Within r2SCAN + Landauer transport, the C-decorated 52.2° Σ75 (3 4̄ 0)/(2 1̄1 10) asymmetric GB of CsCl-structured RuAl (lowest arrangement found, 1.5 solute atoms per nm²) (remark: this method missed its lab check on pure metals' clean boundaries) is found to have a specific resistance added to the clean boundary's of 0.184 fΩ m², a specific resistance of 1.52 fΩ m², a mean electron reflection probability (incident from the (3 -4 0) grain) of 67.4 %, a mean electron reflection probability (incident from the (2 -11 10) grain) of 67.5 % and a Landauer conductance per area of 0.4426 ×10¹⁵ S/m².
F at the coherent twin boundary of a Σ3 (111)[11̄0] symmetric tilt bicrystal of fcc Rh (substituting for Rh, 3.2 solute atoms per nm²) was studied in PBEsol + Landauer transport (remark: the same calculation in r2SCAN missed its lab check on pure metals' clean boundaries; may not be converged), where its specific resistance added to the clean boundary's equals 0.231 fΩ m², its specific resistance equals 0.308 fΩ m², its mean electron reflection probability equals 40.4 % and its Landauer conductance per area equals 1.311 ×10¹⁵ S/m².
Within LAK + Landauer transport, O at the Σ11 (113)[11̄0] STGB in fcc Ir (substituting for Ir, 1.17 solute atoms per nm²) (remark: the same calculation in r2SCAN missed its lab check on pure metals' clean boundaries; may not be converged) is found to have a specific resistance added to the clean boundary's of 0.077 fΩ m², a specific resistance of 0.377 fΩ m², a mean electron reflection probability of 43.0 % and a Landauer conductance per area of 1.141 ×10¹⁵ S/m².
C interstitial at the Σ27 boundary joining (1 4̄ 1) and (1̄1 4̄ 5) planes of two bcc Mo grains, asymmetric, misorientation 35.4° (site ranked 1 of 67 from the most stable by a learned potential, 0.79 solute atoms per nm²) was studied in PBEsol + Landauer transport (remark: the same calculation in r2SCAN missed its lab check on pure metals' clean boundaries; the solute changed the boundary's structure), where its specific resistance added to the clean boundary's equals 0.026 fΩ m², its specific resistance equals 0.934 fΩ m², its mean electron reflection probability (incident from the (1 -4 1) grain) equals 54.4 %, its mean electron reflection probability (incident from the (-11 -4 5) grain) equals 53.7 % and its Landauer conductance per area equals 0.5786 ×10¹⁵ S/m².
the Cl-decorated (112̄1)[11̄00] symmetric tilt grain boundary in hcp Ru (substituting for Ru, 4.77 solute atoms per nm²) was studied in r2SCAN + Landauer transport (remark: this method missed its lab check on pure metals' clean boundaries; the solute changed the boundary's structure), where its specific resistance added to the clean boundary's equals 0.236 fΩ m², its specific resistance equals 0.632 fΩ m², its mean electron reflection probability equals 49.8 % and its Landauer conductance per area equals 0.7883 ×10¹⁵ S/m².
interstitial F at the (101) twin boundary of C54-TiSi₂ (2.49 solute atoms per nm², with a the shortest axis and c the longest) was studied in r2SCAN + Landauer transport (remark: this method missed its lab check on pure metals' clean boundaries; may not be converged), where its specific resistance added to the clean boundary's equals 0.533 fΩ m², its specific resistance equals 1.52 fΩ m², its mean electron reflection probability equals 49.4 % and its Landauer conductance per area equals 0.3259 ×10¹⁵ S/m².
Within r2SCAN + Landauer transport, interstitial S solute at the asymmetric 52.2° Σ75 (3 4̄ 0)/(2 1̄1 10) boundary in fcc Cu (site ranked 2 of 62 from the most stable by a learned potential, 1.04 solute atoms per nm²) (remark: this method missed its lab check on pure metals' clean boundaries) is found to have a specific resistance added to the clean boundary's of 0.107 fΩ m², a specific resistance of 0.303 fΩ m², a mean electron reflection probability of 26.1 % and a Landauer conductance per area of 0.8626 ×10¹⁵ S/m².
the CsCl-type NiAl Σ3 (111)[11̄0] symmetric tilt boundary with Cu replacing Ni (7.04 solute atoms per nm²) was studied in PBEsol + Landauer transport (remark: the same calculation in r2SCAN missed its lab check on pure metals' clean boundaries; may not be converged), where its specific resistance added to the clean boundary's equals 0.091 fΩ m², its specific resistance equals 0.771 fΩ m², its mean electron reflection probability equals 45.5 % and its Landauer conductance per area equals 0.5904 ×10¹⁵ S/m².